Computed values

compound	system	method	remark	result
a 4-atom Ag cluster on bare Si(100), with buckled dimers (p(2×2))	lowest form found, unreacted with the surface	HSE06+D3(BJ)//r2SCAN+rVV10	the same calculation in r2SCAN+rVV10 missed its lab check; may include a change of the surface itself; the program warned about an electronic state	cluster binding energy per atom vs. separated adatoms on the surface (positive = bound) 0.13 eV
Mo_5 on TiN(111) whose next N layer is fully replaced by NH	lowest-energy geometry found, no chemical reaction with the support	r2SCAN+rVV10	this method missed its lab check; rests on an intact structure that is metastable against reacting with the surface; an idealized termination	cluster binding energy per atom vs. separated adatoms on the surface (positive = bound) 0.90 eV; E_(N−1) + E$_1$ − E$_N$ (adsorbed clusters and isolated adatom) 0.96 eV; per-atom energy with the bulk metal as zero 2.51 eV; per-atom atomisation energy of the adsorbed cluster into gas-phase atoms, leaving the clean slab 3.48 eV; dissociation energy into adsorbed 3-atom and 2-atom clusters 2.51 eV
Al_5 cluster on hydroxylated α-Al$_2$O$_3$(0001) with 15.3 bridging OH groups per nm²	lowest-energy geometry found, no chemical reaction with the support	PBEsol	the same calculation in r2SCAN+rVV10 missed its lab check; rests on an intact structure that is metastable against reacting with the surface	cluster binding energy per atom vs. separated adatoms on the surface (positive = bound) 1.23 eV; per-atom energy with the bulk metal as zero 1.27 eV; per-atom atomisation energy of the adsorbed cluster into gas-phase atoms, leaving the clean slab 2.54 eV; dissociation energy into adsorbed 3-atom and 2-atom clusters 2.74 eV
a 6-atom Ta cluster on α-cristobalite SiO2(101) with 4.9 F per nm²	lowest form found, unreacted with the surface	rev-vdW-DF2	the same calculation in r2SCAN+rVV10 missed its lab check; rests on an intact structure that is metastable against reacting with the surface	cluster binding energy per atom vs. separated adatoms on the surface (positive = bound) 5.13 eV; E_(N−1) + E$_1$ − E$_N$ (adsorbed clusters and isolated adatom) 6.19 eV; per-atom energy with the bulk metal as zero 2.94 eV; per-atom atomisation energy of the adsorbed cluster into gas-phase atoms, leaving the clean slab 5.31 eV; dissociation energy into adsorbed 4-atom and 2-atom clusters 6.64 eV; dissociation energy into adsorbed 3-atom and 3-atom clusters 7.25 eV